Relaxed structures from a DFT study of Cl on Se's site beside Cl on Se's site across the layer in free-standing monolayer 2H-WSe2

They can include metastable forms and reference structures, such as a clean host or a free molecule. Learned potentials proposed many of the starting structures, and made any amorphous part.

A slab (Cl2Se70W36, charge -1, net moment 1 μB), relaxed in r2SCAN+rVV10:
108
Lattice="19.7951 0 0 -9.8975 17.143 0 0 0 19" pbc="T T F"
Cl 0 1.834 7.506
Se 6.584 1.906 7.715
Se 9.898 1.905 7.727
Se 13.212 1.907 7.717
Se 4.958 4.766 7.724
Se 8.249 4.756 7.727
Se 11.546 4.756 7.728
Se 14.837 4.766 7.725
Se -3.288 7.606 7.722
Se 0.001 7.574 7.74
Se 3.288 7.606 7.721
Se 6.595 7.617 7.726
Se 9.898 7.615 7.722
Se 13.2 7.617 7.726
Se -4.944 10.47 7.722
Se -1.646 10.461 7.732
Se 1.647 10.462 7.732
Se 4.945 10.47 7.722
Se 8.244 10.471 7.713
Se 11.552 10.471 7.712
Se -6.593 13.331 7.702
Se -3.301 13.336 7.72
Se 0.001 13.331 7.724
Se 3.302 13.337 7.721
Se 6.594 13.333 7.702
Se 9.898 13.318 7.688
Se -8.258 16.183 7.67
Se -4.968 16.214 7.711
Se -1.655 16.195 7.727
Se 1.658 16.196 7.728
Se 4.972 16.215 7.714
Se 8.263 16.187 7.677
Se 3.208 1.972 7.784
Se 16.587 1.974 7.786
Se -1.645 4.688 7.777
Se 1.644 4.683 7.781
W 0.013 0.094 9.272
W 11.536 14.28 9.35
W 3.255 0.004 9.364
W 6.582 0.008 9.385
W 9.898 0.001 9.389
W 13.215 0.008 9.387
W 16.541 0.009 9.368
W -1.384 2.776 9.439
W 1.377 2.761 9.438
W 8.239 2.846 9.39
W 11.556 2.847 9.391
W 4.971 2.882 9.396
W 14.824 2.883 9.398
W -0.002 5.685 9.422
W 3.337 5.72 9.399
W 6.602 5.713 9.391
W 9.897 5.713 9.389
W 13.193 5.714 9.392
W 16.458 5.72 9.4
W -4.938 8.566 9.389
W -1.645 8.551 9.398
W 1.646 8.551 9.398
W 4.938 8.566 9.389
W 8.249 8.573 9.384
W 11.546 8.574 9.384
W -6.599 11.434 9.377
W -3.301 11.429 9.386
W 0.001 11.427 9.391
W 3.302 11.43 9.386
W 6.599 11.435 9.377
W 9.898 11.428 9.369
W -4.959 14.3 9.373
W -1.652 14.286 9.385
W 1.653 14.287 9.386
W 4.961 14.3 9.375
W 8.26 14.279 9.35
Se 3.224 1.938 11.01
Se 16.569 1.941 11.013
Se 9.897 7.622 11.049
Se -4.953 10.48 11.046
Se 4.954 10.48 11.046
Se 8.25 10.484 11.041
Se 11.546 10.484 11.041
Se -3.312 13.342 11.043
Se 3.313 13.343 11.044
Se 9.898 13.339 11.024
Se -6.613 13.351 11.034
Se 6.615 13.352 11.035
Se -8.317 16.23 10.996
Se -4.988 16.209 11.036
Se -1.66 16.193 11.047
Se 1.661 16.193 11.048
Se 4.99 16.21 11.039
Se 8.326 16.233 10.99
Se 6.588 1.899 11.065
Se 9.897 1.902 11.053
Se 13.207 1.9 11.067
Se -1.674 4.717 11.059
Se 1.673 4.711 11.054
Se 4.964 4.766 11.066
Se 8.251 4.757 11.053
Se 11.543 4.758 11.054
Se 14.83 4.768 11.068
Se -3.298 7.615 11.069
Se 0.001 7.596 11.074
Se 3.298 7.614 11.069
Se 6.6 7.623 11.05
Se 13.194 7.624 11.051
Se -1.651 10.472 11.051
Se 1.652 10.472 11.051
Se 0.001 13.336 11.051
Cl -0.005 2.076 11.494

A slab (Cl2Se70W36, charge -1, net moment 1 μB), relaxed in r2SCAN+rVV10:
108
Lattice="19.7951 0 0 -9.8975 17.143 0 0 0 19" pbc="T T F"
Cl 0 1.916 7.548
Se 3.268 1.939 7.842
Se 6.59 1.905 7.829
Se 9.898 1.907 7.839
Se 13.206 1.905 7.829
Se 16.528 1.938 7.841
Se 4.964 4.77 7.828
Se 8.251 4.763 7.836
Se 11.546 4.763 7.836
Se 14.833 4.77 7.828
Se -3.293 7.609 7.825
Se 0.001 7.572 7.835
Se 3.294 7.609 7.825
Se 6.598 7.625 7.836
Se 9.898 7.622 7.836
Se 13.199 7.625 7.836
Se -4.948 10.477 7.837
Se -1.647 10.462 7.839
Se 1.648 10.462 7.839
Se 4.949 10.477 7.837
Se 8.245 10.48 7.837
Se 11.551 10.48 7.837
Se -6.601 13.345 7.824
Se -3.304 13.337 7.84
Se 0.001 13.331 7.836
Se 3.306 13.337 7.84
Se 6.602 13.345 7.824
Se 9.898 13.328 7.832
Se -4.979 16.206 7.835
Se -1.658 16.195 7.84
Se 1.659 16.195 7.84
Se 4.98 16.206 7.835
Se -1.664 4.671 7.883
Se 1.665 4.671 7.883
Se -8.317 16.23 7.872
Se 8.317 16.229 7.872
W 3.28 0.034 9.5
W 6.579 0.006 9.5
W 9.898 0.002 9.5
W 13.217 0.005 9.5
W 16.516 0.033 9.5
W -0.001 0.284 9.5
W -1.507 2.679 9.5
W 1.508 2.681 9.5
W 4.968 2.885 9.5
W 8.24 2.855 9.5
W 11.557 2.855 9.5
W 14.829 2.884 9.5
W 0.001 5.667 9.5
W 3.337 5.719 9.5
W 6.604 5.719 9.5
W 9.898 5.716 9.5
W 13.193 5.719 9.5
W 16.459 5.719 9.5
W -1.644 8.546 9.499
W 1.646 8.546 9.499
W -4.937 8.568 9.499
W 4.938 8.568 9.499
W 8.248 8.574 9.5
W 11.549 8.574 9.5
W -6.593 11.444 9.5
W -3.298 11.425 9.499
W 0.001 11.423 9.499
W 3.3 11.425 9.499
W 6.595 11.444 9.499
W 9.898 11.43 9.5
W -4.963 14.296 9.5
W -1.65 14.286 9.5
W 1.651 14.286 9.5
W 4.964 14.296 9.5
W 8.254 14.257 9.5
W 11.543 14.258 9.5
Se -1.664 4.671 11.116
Se 1.665 4.671 11.117
Se -8.317 16.23 11.128
Se 8.317 16.229 11.128
Se 3.268 1.939 11.159
Se 6.59 1.905 11.171
Se 9.898 1.907 11.161
Se 13.206 1.905 11.17
Se 16.528 1.938 11.159
Se 4.964 4.771 11.172
Se 8.251 4.763 11.164
Se 11.546 4.763 11.164
Se 14.833 4.77 11.172
Se -3.293 7.61 11.174
Se 0.001 7.572 11.163
Se 3.294 7.61 11.174
Se 6.598 7.625 11.163
Se 9.898 7.622 11.163
Se 13.199 7.625 11.163
Se -4.948 10.477 11.162
Se -1.647 10.462 11.159
Se 1.648 10.462 11.159
Se 4.949 10.477 11.161
Se 8.245 10.48 11.162
Se 11.551 10.48 11.162
Se -6.601 13.345 11.176
Se -3.304 13.337 11.16
Se 0.001 13.331 11.163
Se 3.306 13.337 11.159
Se 6.602 13.345 11.176
Se 9.898 13.328 11.167
Se -4.979 16.206 11.164
Se -1.658 16.194 11.16
Se 1.659 16.194 11.159
Se 4.98 16.206 11.164
Cl 0 1.916 11.452

A slab (Cl2Se70W36, charge -1, net moment 3 μB), relaxed in r2SCAN+rVV10:
108
Lattice="19.7951 0 0 -9.8975 17.143 0 0 0 19" pbc="T T F"
Cl -0.002 1.906 7.647
Se 6.589 1.902 7.824
Se 9.895 1.906 7.839
Se 13.199 1.901 7.826
Se 16.511 1.931 7.83
Se 1.665 4.737 7.832
Se 4.951 4.763 7.836
Se 8.249 4.76 7.837
Se 11.548 4.76 7.835
Se 14.845 4.764 7.835
Se -3.291 7.613 7.824
Se -0.004 7.59 7.838
Se 3.295 7.62 7.827
Se 6.596 7.62 7.836
Se 9.898 7.619 7.836
Se 13.199 7.621 7.836
Se -4.948 10.474 7.839
Se -1.648 10.471 7.837
Se 1.648 10.468 7.837
Se 4.951 10.478 7.839
Se 8.245 10.477 7.836
Se 11.549 10.478 7.835
Se -6.595 13.337 7.826
Se -3.305 13.339 7.837
Se 0 13.334 7.835
Se 3.303 13.337 7.837
Se 6.6 13.344 7.823
Se 9.897 13.331 7.835
Se -8.277 16.191 7.832
Se -4.973 16.21 7.838
Se -1.655 16.192 7.837
Se 1.657 16.193 7.836
Se 4.977 16.203 7.837
Se 3.237 1.947 7.877
Se -1.654 4.689 7.876
Se 8.316 16.224 7.876
W 6.59 0.01 9.5
W 9.899 -0.001 9.499
W 13.211 0.003 9.498
W 16.512 0.043 9.499
W 0.085 0.165 9.499
W -1.551 2.704 9.499
W 1.466 2.85 9.501
W 4.968 2.866 9.5
W 8.234 2.851 9.5
W 11.554 2.852 9.499
W 14.829 2.865 9.499
W 0.029 5.68 9.5
W 3.315 5.726 9.5
W 6.6 5.715 9.5
W 9.9 5.713 9.499
W 13.195 5.716 9.499
W 16.479 5.727 9.5
W -4.936 8.562 9.499
W -1.654 8.56 9.5
W 1.645 8.558 9.5
W 4.941 8.568 9.5
W 8.247 8.571 9.499
W 11.548 8.573 9.499
W -6.597 11.437 9.499
W -3.299 11.43 9.499
W 0.002 11.428 9.499
W 3.298 11.429 9.499
W 6.6 11.444 9.499
W 9.897 11.427 9.499
W -4.958 14.297 9.499
W -1.651 14.286 9.499
W 1.651 14.288 9.499
W 4.961 14.288 9.498
W 8.245 14.265 9.499
W 11.55 14.267 9.499
W -6.643 17.136 9.5
Se 3.237 1.946 11.124
Se -1.654 4.689 11.123
Se 8.316 16.224 11.122
Se 6.589 1.902 11.176
Se 9.895 1.905 11.159
Se 13.199 1.9 11.171
Se 16.51 1.931 11.168
Se 1.665 4.738 11.169
Se 4.952 4.763 11.165
Se 8.249 4.76 11.163
Se 11.548 4.76 11.163
Se 14.844 4.764 11.164
Se -3.291 7.613 11.175
Se -0.004 7.59 11.162
Se 3.295 7.621 11.173
Se 6.597 7.62 11.163
Se 9.898 7.619 11.162
Se 13.199 7.621 11.162
Se -4.948 10.474 11.159
Se -1.648 10.472 11.161
Se 1.648 10.469 11.162
Se 4.951 10.479 11.159
Se 8.245 10.477 11.162
Se 11.549 10.478 11.163
Se -6.595 13.337 11.172
Se -3.305 13.339 11.161
Se 0 13.334 11.163
Se 3.303 13.338 11.161
Se 6.6 13.344 11.175
Se 9.897 13.331 11.163
Se -8.277 16.191 11.167
Se -4.973 16.209 11.161
Se -1.654 16.192 11.161
Se 1.658 16.193 11.161
Se 4.977 16.203 11.16
Cl -0.001 1.908 11.353

A slab (Cl2Se70W36, charge -1, net moment 1 μB), relaxed in HSE06:
108
Lattice="19.7233 0 0 -9.8616 17.0809 0 0 0 19" pbc="T T F"
Cl -0.001 1.908 7.554
Se 3.258 1.927 7.84
Se 6.566 1.898 7.835
Se 9.862 1.898 7.841
Se 13.158 1.898 7.835
Se 16.465 1.927 7.84
Se 8.221 4.744 7.838
Se 11.502 4.743 7.838
Se 4.947 4.752 7.831
Se 14.777 4.752 7.831
Se 0 7.546 7.838
Se -3.283 7.581 7.831
Se 3.283 7.581 7.831
Se 6.574 7.596 7.84
Se 9.862 7.593 7.839
Se 13.15 7.596 7.84
Se -4.931 10.438 7.84
Se -1.642 10.423 7.843
Se 1.642 10.423 7.843
Se 4.931 10.438 7.84
Se 8.214 10.439 7.841
Se 11.509 10.439 7.84
Se -6.58 13.296 7.829
Se -3.294 13.288 7.844
Se 0 13.281 7.84
Se 3.294 13.288 7.844
Se 6.579 13.296 7.829
Se 9.862 13.272 7.833
Se -4.96 16.145 7.838
Se -1.652 16.134 7.843
Se 1.652 16.134 7.843
Se 4.96 16.145 7.838
Se -1.659 4.656 7.886
Se 1.659 4.654 7.887
Se -8.289 16.17 7.878
Se 8.291 16.171 7.88
W 3.271 0.03 9.499
W 6.556 0.002 9.499
W 9.862 0.001 9.5
W 13.167 0.002 9.5
W 16.452 0.031 9.5
W 0.004 0.294 9.5
W -1.515 2.672 9.499
W 1.513 2.67 9.499
W 8.212 2.843 9.499
W 11.511 2.843 9.499
W 4.945 2.874 9.499
W 14.779 2.874 9.499
W 0 5.649 9.499
W 3.325 5.694 9.499
W 6.58 5.696 9.499
W 9.862 5.693 9.499
W 13.143 5.696 9.499
W 16.398 5.695 9.499
W -4.922 8.537 9.499
W -1.638 8.514 9.499
W 1.638 8.514 9.499
W 4.922 8.537 9.499
W 8.217 8.541 9.5
W 11.506 8.541 9.5
W -6.571 11.399 9.5
W -3.288 11.382 9.499
W 0 11.38 9.499
W 3.288 11.382 9.5
W 6.57 11.399 9.5
W 9.862 11.384 9.5
W -4.946 14.244 9.5
W -1.645 14.233 9.5
W 1.645 14.233 9.5
W 4.946 14.244 9.5
W 8.23 14.2 9.5
W 11.493 14.2 9.5
Se -1.658 4.655 11.112
Se 1.658 4.655 11.112
Se -8.289 16.17 11.122
Se 8.291 16.171 11.12
Se 3.258 1.927 11.159
Se 6.566 1.898 11.164
Se 9.862 1.898 11.158
Se 13.158 1.898 11.164
Se 16.465 1.927 11.158
Se 8.221 4.743 11.16
Se 11.502 4.743 11.16
Se 4.947 4.752 11.168
Se 14.777 4.752 11.168
Se 0 7.546 11.161
Se -3.283 7.581 11.168
Se 3.283 7.581 11.168
Se 6.574 7.595 11.159
Se 9.862 7.592 11.16
Se 13.15 7.596 11.159
Se -4.931 10.438 11.159
Se -1.642 10.423 11.156
Se 1.642 10.423 11.156
Se 4.931 10.438 11.159
Se 8.214 10.439 11.159
Se 11.509 10.439 11.159
Se -6.579 13.296 11.17
Se -3.294 13.287 11.155
Se 0 13.281 11.159
Se 3.294 13.287 11.156
Se 6.579 13.295 11.171
Se 9.862 13.272 11.166
Se -4.96 16.145 11.161
Se -1.652 16.134 11.156
Se 1.652 16.134 11.156
Se 4.96 16.145 11.162
Cl 0 1.907 11.446

A slab (Cl2Se70W36, charge -2), relaxed in r2SCAN+rVV10:
108
Lattice="19.7951 0 0 -9.8975 17.143 0 0 0 19" pbc="T T F"
Cl -0.011 1.9 7.507
Se 6.593 1.891 7.811
Se 9.899 1.902 7.838
Se 13.209 1.903 7.82
Se -1.677 4.735 7.822
Se 4.933 4.752 7.848
Se 8.238 4.752 7.837
Se 11.538 4.756 7.835
Se 14.827 4.774 7.828
Se -3.296 7.617 7.824
Se 0.002 7.587 7.836
Se 3.285 7.621 7.811
Se 6.585 7.616 7.837
Se 9.89 7.615 7.836
Se 13.192 7.621 7.834
Se -4.951 10.474 7.84
Se -1.646 10.468 7.838
Se 1.65 10.476 7.836
Se 4.947 10.48 7.837
Se 8.238 10.473 7.835
Se 11.546 10.472 7.833
Se -6.597 13.337 7.825
Se -3.304 13.339 7.837
Se 0.006 13.336 7.834
Se 3.315 13.348 7.837
Se 6.605 13.347 7.82
Se 9.899 13.315 7.83
Se -8.278 16.177 7.813
Se -4.973 16.208 7.837
Se -1.648 16.19 7.836
Se 1.67 16.197 7.837
Se 5.001 16.221 7.837
Se 3.226 1.939 7.88
Se 16.579 1.981 7.896
Se 1.644 4.682 7.876
Se 8.358 16.231 7.898
W 6.597 0.009 9.497
W 13.225 0.012 9.498
W 16.547 0.035 9.498
W 0.165 0.197 9.498
W 1.359 2.695 9.498
W 4.986 2.839 9.497
W 8.233 2.836 9.497
W 11.559 2.846 9.498
W -1.4 2.878 9.498
W 14.815 2.889 9.498
W -0.045 5.681 9.498
W 6.589 5.709 9.497
W 9.891 5.709 9.497
W 13.184 5.717 9.498
W 16.458 5.727 9.498
W 3.302 5.754 9.497
W -4.942 8.562 9.497
W -1.647 8.556 9.497
W 1.656 8.563 9.497
W 4.924 8.569 9.497
W 8.24 8.569 9.497
W 11.543 8.57 9.497
W -6.603 11.438 9.497
W -3.298 11.429 9.497
W 0.002 11.431 9.497
W 3.302 11.437 9.497
W 6.595 11.445 9.498
W 9.894 11.418 9.498
W 8.26 14.248 9.498
W -4.959 14.296 9.497
W -1.646 14.285 9.497
W 1.659 14.291 9.497
W 4.973 14.304 9.498
W 11.543 14.252 9.498
W -6.653 17.113 9.498
W 0.009 17.141 9.497
Se 3.226 1.939 11.115
Se 16.579 1.981 11.1
Se 1.644 4.682 11.118
Se 4.932 4.752 11.147
Se 8.358 16.231 11.097
Se 6.593 1.891 11.184
Se 9.899 1.902 11.157
Se 13.209 1.903 11.176
Se -1.676 4.736 11.174
Se 8.238 4.752 11.157
Se 11.538 4.756 11.16
Se 14.827 4.774 11.167
Se -3.296 7.617 11.171
Se 0.003 7.587 11.159
Se 3.285 7.621 11.183
Se 6.585 7.616 11.158
Se 9.89 7.615 11.159
Se 13.192 7.621 11.161
Se -4.951 10.474 11.155
Se -1.646 10.468 11.157
Se 1.65 10.476 11.158
Se 4.947 10.48 11.158
Se 8.238 10.472 11.16
Se 11.546 10.472 11.162
Se -6.597 13.337 11.17
Se -3.304 13.339 11.157
Se 0.006 13.336 11.16
Se 3.315 13.347 11.158
Se 6.605 13.347 11.175
Se 9.899 13.315 11.166
Se -8.277 16.177 11.183
Se -4.973 16.208 11.158
Se -1.648 16.19 11.159
Se 1.67 16.197 11.158
Se 5.001 16.221 11.159
Cl -0.01 1.901 11.493

A slab (Cl2Se70W36, charge -2), relaxed in r2SCAN+rVV10:
108
Lattice="19.7951 0 0 -9.8975 17.143 0 0 0 19" pbc="T T F"
Cl 0.011 1.82 7.45
Se -6.588 13.324 7.644
Se 6.593 13.334 7.646
Se 9.897 13.312 7.632
Se -8.24 16.148 7.569
Se 8.273 16.187 7.622
Se 6.582 1.9 7.657
Se 9.899 1.903 7.681
Se 13.216 1.908 7.67
Se -1.649 4.716 7.735
Se 4.934 4.754 7.699
Se 8.24 4.753 7.684
Se 11.542 4.755 7.684
Se 14.84 4.768 7.693
Se -3.286 7.612 7.683
Se 0.001 7.571 7.716
Se 3.279 7.614 7.677
Se 6.584 7.612 7.685
Se 9.892 7.613 7.677
Se 13.198 7.616 7.682
Se -4.943 10.468 7.677
Se -1.641 10.459 7.691
Se 1.647 10.463 7.693
Se 4.943 10.471 7.68
Se 8.239 10.468 7.665
Se 11.55 10.467 7.661
Se -3.294 13.332 7.665
Se 0.007 13.33 7.677
Se 3.306 13.34 7.672
Se -4.959 16.21 7.652
Se -1.646 16.192 7.673
Se 1.665 16.197 7.678
Se 4.982 16.224 7.667
Se 3.185 1.975 7.752
Se 16.611 1.999 7.769
Se 1.629 4.681 7.768
W 0.091 0.065 9.183
W 6.593 0.008 9.33
W 13.219 0.012 9.34
W 16.558 0.012 9.316
W 8.233 2.837 9.342
W 11.557 2.844 9.345
W 6.592 5.706 9.348
W 9.892 5.709 9.343
W 13.186 5.714 9.349
W -4.939 8.567 9.346
W 4.928 8.568 9.348
W 8.242 8.572 9.337
W 11.543 8.574 9.336
W -6.602 11.435 9.324
W -3.298 11.432 9.338
W 0.003 11.431 9.348
W 3.303 11.437 9.342
W 6.6 11.443 9.328
W 9.898 11.425 9.316
W -4.954 14.296 9.314
W -1.648 14.285 9.334
W 1.658 14.29 9.338
W 4.967 14.304 9.323
W 8.261 14.279 9.289
W 11.542 14.283 9.287
W -6.664 17.107 9.291
W 0.006 17.14 9.339
W 1.312 2.746 9.42
W 4.975 2.847 9.352
W -1.368 2.86 9.433
W 14.819 2.878 9.361
W -0.025 5.689 9.407
W 3.319 5.746 9.364
W 16.456 5.737 9.368
W -1.647 8.558 9.365
W 1.652 8.56 9.366
Se 8.367 16.249 10.909
Se 3.209 1.913 10.955
Se 6.59 1.885 11.024
Se 9.896 1.898 11.002
Se 13.203 1.896 11.026
Se 16.573 1.947 10.968
Se 1.677 4.715 11.023
Se 4.946 4.748 11.011
Se 8.244 4.75 11.005
Se 11.537 4.755 11.008
Se 14.823 4.769 11.025
Se -3.305 7.629 11.036
Se 0.001 7.608 11.045
Se 3.297 7.625 11.043
Se 6.595 7.619 11.005
Se 9.893 7.621 11
Se 13.189 7.626 11.006
Se -4.956 10.486 10.995
Se -1.652 10.482 11.01
Se 1.654 10.484 11.012
Se 4.957 10.487 10.999
Se 8.248 10.485 10.99
Se 11.544 10.486 10.99
Se -3.312 13.347 10.991
Se 0.004 13.342 11.003
Se 9.9 13.342 10.963
Se -6.612 13.356 10.976
Se 3.32 13.351 10.996
Se 6.622 13.362 10.985
Se -8.308 16.225 10.955
Se -4.992 16.208 10.969
Se -1.656 16.19 10.996
Se 1.666 16.194 11
Se 5.005 16.215 10.985
Se -1.702 4.757 11.058
Cl -0.033 2.159 11.55

A slab (Cl2Se70W36, charge -2), relaxed in r2SCAN+rVV10:
108
Lattice="19.7951 0 0 -9.8975 17.143 0 0 0 19" pbc="T T F"
Cl -0.005 1.916 7.509
Se 3.294 1.937 7.82
Se 6.595 1.903 7.827
Se 9.898 1.908 7.842
Se 13.2 1.903 7.825
Se 16.503 1.94 7.82
Se 4.966 4.77 7.832
Se 8.251 4.765 7.836
Se 11.544 4.766 7.835
Se 14.828 4.772 7.829
Se -3.291 7.609 7.82
Se 0.001 7.561 7.837
Se 3.292 7.607 7.822
Se 6.597 7.629 7.838
Se 9.898 7.627 7.838
Se 13.198 7.63 7.836
Se -4.945 10.476 7.839
Se -1.645 10.456 7.839
Se 1.646 10.456 7.839
Se 4.946 10.476 7.84
Se 8.245 10.489 7.84
Se 11.551 10.489 7.839
Se -6.588 13.344 7.813
Se -3.298 13.334 7.839
Se 0.001 13.327 7.836
Se 3.299 13.333 7.838
Se 6.59 13.344 7.813
Se 9.899 13.352 7.849
Se -4.976 16.204 7.839
Se -1.657 16.192 7.84
Se 1.658 16.192 7.84
Se 4.978 16.204 7.837
Se 1.672 4.648 7.9
Se -1.672 4.651 7.897
Se -8.312 16.236 7.881
Se 8.317 16.235 7.88
W 6.585 0.004 9.501
W 9.898 -0.001 9.5
W 13.213 0.005 9.498
W 3.296 0.057 9.501
W 16.502 0.057 9.497
W 0.003 0.332 9.5
W 1.554 2.619 9.501
W 18.248 2.625 9.496
W 4.977 2.879 9.501
W 8.237 2.856 9.5
W 11.56 2.856 9.499
W 14.818 2.882 9.498
W -0.002 5.655 9.498
W 3.339 5.724 9.501
W 6.606 5.723 9.501
W 9.898 5.719 9.5
W 13.189 5.723 9.499
W 16.455 5.725 9.497
W -1.645 8.541 9.498
W 1.646 8.541 9.499
W -4.932 8.567 9.499
W 4.933 8.567 9.5
W 8.246 8.579 9.5
W 11.55 8.579 9.499
W -3.293 11.422 9.499
W 0.001 11.419 9.499
W 3.294 11.422 9.499
W 9.898 11.44 9.499
W -6.587 11.452 9.499
W 6.588 11.452 9.499
W -8.214 14.262 9.5
W -4.958 14.283 9.5
W -1.647 14.283 9.5
W 1.649 14.283 9.499
W 4.959 14.284 9.499
W 8.216 14.263 9.499
Se -1.672 4.649 11.098
Se 1.67 4.649 11.099
Se 9.898 13.352 11.149
Se -8.314 16.234 11.12
Se 8.315 16.236 11.118
Se 3.295 1.938 11.181
Se 6.596 1.902 11.174
Se 9.899 1.908 11.157
Se 13.202 1.903 11.172
Se 16.505 1.94 11.176
Se 4.966 4.771 11.169
Se 8.252 4.765 11.164
Se 11.545 4.765 11.163
Se 14.829 4.772 11.167
Se -3.291 7.608 11.176
Se 0 7.56 11.16
Se 3.291 7.609 11.178
Se 6.597 7.63 11.163
Se 9.898 7.627 11.161
Se 13.199 7.63 11.161
Se -4.945 10.476 11.159
Se -1.645 10.456 11.159
Se 1.646 10.456 11.16
Se 4.946 10.476 11.16
Se 8.245 10.489 11.16
Se 11.551 10.489 11.159
Se -6.589 13.344 11.186
Se -3.298 13.333 11.161
Se 0.001 13.327 11.163
Se 3.3 13.334 11.16
Se 6.59 13.345 11.185
Se -4.976 16.203 11.162
Se -1.656 16.192 11.16
Se 1.659 16.192 11.159
Se 4.979 16.205 11.159
Cl 0.006 1.915 11.491

A slab (Cl2Se70W36, charge -2, net moment 2 μB), relaxed in r2SCAN+rVV10:
108
Lattice="19.7951 0 0 -9.8975 17.143 0 0 0 19" pbc="T T F"
Cl -0.001 1.906 7.55
Se 6.592 1.9 7.818
Se 9.898 1.906 7.843
Se 13.203 1.9 7.819
Se 4.958 4.767 7.837
Se 8.25 4.758 7.839
Se 11.546 4.758 7.839
Se 14.838 4.767 7.838
Se -3.291 7.616 7.818
Se 0 7.579 7.839
Se 3.292 7.617 7.818
Se 6.596 7.623 7.839
Se 9.898 7.62 7.837
Se 13.2 7.624 7.839
Se -4.949 10.477 7.843
Se -1.647 10.468 7.841
Se 1.648 10.467 7.841
Se 4.95 10.477 7.843
Se 8.244 10.478 7.839
Se 11.552 10.478 7.839
Se -6.597 13.343 7.818
Se -3.306 13.342 7.841
Se 0.001 13.334 7.835
Se 3.307 13.341 7.841
Se 6.598 13.343 7.819
Se 9.898 13.324 7.837
Se -4.983 16.212 7.84
Se -1.658 16.194 7.841
Se 1.66 16.194 7.841
Se 4.984 16.211 7.841
Se 3.244 1.955 7.871
Se 16.546 1.953 7.867
Se -1.665 4.69 7.872
Se 1.667 4.694 7.868
Se -8.315 16.211 7.867
Se 8.319 16.214 7.873
W 3.261 0.019 9.5
W 6.583 0.014 9.5
W 9.898 0 9.5
W 13.214 0.014 9.501
W 16.531 0.025 9.501
W 0.011 0.252 9.501
W -1.439 2.724 9.501
W 1.429 2.738 9.5
W 8.231 2.845 9.5
W 11.563 2.845 9.501
W 4.986 2.871 9.5
W 14.809 2.871 9.501
W 0.004 5.673 9.5
W 3.33 5.741 9.5
W 6.603 5.717 9.5
W 9.898 5.716 9.5
W 13.193 5.718 9.501
W 16.466 5.741 9.501
W -4.929 8.564 9.5
W -1.653 8.552 9.5
W 1.653 8.551 9.5
W 4.93 8.564 9.5
W 8.249 8.572 9.501
W 11.546 8.572 9.501
W -6.595 11.45 9.5
W -3.298 11.43 9.5
W 0.001 11.431 9.5
W 3.299 11.43 9.5
W 9.898 11.424 9.501
W 6.597 11.45 9.501
W 8.242 14.247 9.501
W 11.554 14.247 9.501
W -4.968 14.295 9.5
W -1.648 14.286 9.5
W 1.649 14.286 9.501
W 4.969 14.293 9.501
Se 3.244 1.955 11.129
Se 16.547 1.954 11.135
Se -1.664 4.69 11.129
Se 1.667 4.694 11.132
Se -8.315 16.212 11.134
Se 8.32 16.215 11.129
Se 6.591 1.9 11.183
Se 9.897 1.906 11.158
Se 13.203 1.9 11.183
Se 4.958 4.767 11.164
Se 8.25 4.758 11.162
Se 11.546 4.758 11.162
Se 14.838 4.768 11.164
Se -3.29 7.617 11.183
Se 0 7.579 11.161
Se 3.291 7.617 11.183
Se 6.596 7.623 11.162
Se 9.898 7.62 11.164
Se 13.2 7.624 11.162
Se -4.948 10.477 11.158
Se -1.647 10.468 11.159
Se 1.647 10.467 11.159
Se 4.949 10.477 11.158
Se 8.244 10.477 11.162
Se 11.552 10.478 11.162
Se -6.596 13.343 11.183
Se -3.306 13.341 11.159
Se 0 13.334 11.165
Se 3.306 13.341 11.16
Se 6.598 13.343 11.184
Se 9.898 13.324 11.165
Se -4.983 16.212 11.161
Se -1.659 16.194 11.16
Se 1.66 16.194 11.16
Se 4.984 16.211 11.162
Cl 0 1.906 11.45
